First-principles data

TASK run on CaMgTi4O10 (Amm2), +1% uniaxial strain along [001] finished: calculated direct gap Eg,dir = 3.873 eV
HSE06 hybrid DFT run on Rb2KNbO4 (I-42m) finished: calculated direct gap Eg,dir = 4.831 eV, harmonic mean of the directional hole effective masses = 3.144 m_e
TASK run on Hg3Be2S5 (R3m), -1% axial strain in the [0001] direction finished: calculated direct gap Eg,dir = 1.021 eV
r2SCAN meta-GGA run on 1T-TiS2, -1% axial strain in the [0001] direction finished: calculated direct gap Eg,dir = 0.642 eV